First-principles data

HSE predicts that Ga substituting for Au (site 3 of 3) in Pd2Au5Zn (Pbam) (1 in 20) has a DOS within ~0.4 eV of E_F of 0.200 states/eV per atom.